Simulation summary

formula & system & functional & remark & electronic adsorption energy ΔE_ads, exothermic negative [eV] \\
\hline
HCOOH on an amorphous SiO2 film surface with [OH] = 4.1 nm⁻² & coverage 0.69 per nm², intact & ωB97M-V//r²SCAN+rVV10 & the same calculation in r2SCAN+rVV10 missed its lab check; one small patch, and a learned potential made the glass; the surface is metastable, as it has a lower form & -0.86 \\